Calculated properties

Ta₂NbMoC₄ in R3m (on the lattice of Hf2NbMoC4) was studied in PBE, where its mean distance to the nearest neighbour equals 2.253 Å and its mean distance from the Ta site to its 6 nearest neighbours equals 2.269 Å.
germanium carbide in P3m1 (-4.5% biaxial strain in the (0001) plane, other dimensions held) was studied in r2SCAN, where its mean distance to the nearest neighbour equals 1.909 Å, its shortest distance from Ge to its first shell of neighbours equals 1.908 Å and its longest distance from Ge to its first shell of neighbours equals 1.954 Å.